amorphous mixed oxide of indium, gallium and zinc in the atomic proportions 2:1:3, H atom (of a hydroxyl; nearest O at 1.010 and 1.49 Å; its O has Zn at 2.00 Å (which has 4 O), In at 2.16 Å (6 O), In at 2.29 Å (5 O)) at interstitial H (charge -1; as a hydroxyl; nearest metals Zn at 2.5 Å, Zn at 2.6 Å, Zn at 2.6 Å, Ga at 2.7 Å and In at 2.7 Å) by DFT-r2SCAN (remark: such values missed their lab check, which had only other elements; a learned potential made the glass; it may ionize in a larger cell; metals trap two of the electrons, and in HSE06 such forms are almost never as stable as charge +1) => ²H quadrupole coupling C_Q (eQV_zz/h) 0.170 MHz, quadrupolar asymmetry parameter ηQ 0.01
OH-terminated α-Al2O3(0001) with 15.3 bridging OH nm⁻², band of the skeletal bend at C bonded to O and Ru (mixed with the skeletal bend at Ru bonded to six C and O; the highest in wavenumber of 3 such; one mode per cell) at the reacting site after the step Ru(dmbd)(CO)3 → Ru(dmbd)(CO)2* + CO (dmbd = 2,3-dimethylbutadiene), computational cell 1.4 nm² in area by rev-vdW-DF2 (remark: such values missed their lab check in r2SCAN+rVV10; the product may have lower forms) => band position (harmonic approximation) 584 1/cm
CH3NCH2 on Al/Cu-terminated θ-CuAl2(101) by RPBE//rev-vdW-DF2 (remark: the same calculation in rev-vdW-DF2 missed its lab check on binding energies) => Gibbs adsorption energy within the harmonic approximation at 200 °C and 10 Pa 0.69 eV, Gibbs adsorption energy within the harmonic approximation at 300 °C and 10 Pa 0.97 eV, Gibbs adsorption energy within the harmonic approximation at 400 °C and 10 Pa 1.24 eV
low-cristobalite SiO2(101) carrying 4.9 single (Q³) SiOH groups per 100 Å², reaction O-SnMe3* + NH3 → O-SnMe2(NH2)* + CH4 (co-reactant's ligand exchange; following O-H* + SnMe4 → O-SnMe3* + CH4; the grafted Sn is bonded to one O of the surface), simulation box cross-sectional area: 1.63 nm2 by RPBE//r2SCAN+rVV10 (remark: not checked against measurements) => adsorption energy prior to reaction (negative values indicate binding) -0.31 eV, reaction energy from separated reactants to separated products -0.56 eV, reaction energy ΔEr before product desorption, referenced to the separated reactants -0.50 eV, energy cost of releasing the product molecule from the surface into the gas phase -0.06 eV
initially bare Si(100), with buckled dimers (p(2×2)), after adding 10.2 Cl per nm², one impact of a neutral 50 eV Ar atom, incident along the normal, aimed at a point 0.1 Å from the middle of the widest gap between the top atoms, on a line that passes 0.29 Å from Cl 1.1 Å below the top and 0.60 Å from Si 3.0 Å below the top, slab at 0 K by PBEsol on r2SCAN geometries (remark: not checked against measurements; the slab is thin for this impact; not converged with the k-mesh; one trajectory, not a mean) => energy of the relaxed post-impact slab and all outgoing species at rest, relative to the initial slab plus the isolated projectile 9.36 eV
sphalerite-type ZnS(110), clean surface, etch step (*F)(*S)(*SH)ZnF → the surface without it + ZnF2(g) (ZnF2 leaving; once the site has reacted with 2 HF), periodic surface cell, 1.22 nm² in area by HSE06-D3(BJ)//r2SCAN+rVV10 (remark: not checked against measurements; no saddle was found) => activation barrier 1.63 eV
clean Ru(0001) surface, band of the umbrella of CH3 bonded to N (mixed with the antisymmetric deformation of CH3 bonded to N; 2 modes per cell) at the reacting site before the step NMe2* → MeN=CH2* + H* (earlier: NMe2 is adsorbed alone), computational cell 1.0 nm² in area by rev-vdW-DF2 (remark: such values missed their lab check in r2SCAN+rVV10) => intensity-weighted mean harmonic frequency 1406 1/cm
HfO4Zr (space group No. 7), chromium substituting for hafnium, polar orthorhombic, Hf–Zr ordered on alternate (001) planes, defect charge 0, spin 1, roughly C1-symmetric by PBEsol on HSE06 geometries => sum of Cr atomic spin populations 1.93 electrons, sum of Hf atomic spin populations 0.01 electrons, sum of O atomic spin populations 0.02 electrons, sum of Zr atomic spin populations 0.03 electrons